DFT results

Compound; Case; Functional; Remark; Result
otherwise unpassivated Si(001)-(2×1); "reaction CH2* → CH* + H* (decomposition of an adsorbed fragment; the group's H moves to a surface Si atom that is two bonds from its site) bridging the two atoms of one dimer (Si and Si), 2.36 nm² cell"; RPBE//r2SCAN+rVV10; r2SCAN+rVV10 missed its lab check on barriers; "activation barrier 2.24 eV; reverse barrier 1.57 eV"
amorphous SiO2 with 1.4 free OH per nm²; ligand transfer O* + SOCl2 → O-SOCl* + Cl*, which hands Cl to a top Si atom (originally bonded to 4 O), 1.45 nm² cell; r2SCAN+rVV10; "not checked against measurements; one patch of a glass that a learned potential made; the barrier may be largely the molecule's release from another site; the site is in a strained three-membered ring; the surface is metastable, as it has a lower form"; "activation barrier (from the adsorbed state) 1.58 eV; transition-state energy (relative to the separated reactants) 0.83 eV; reverse barrier 2.21 eV; overall barrier (largest rise from any state to a later one) 1.58 eV"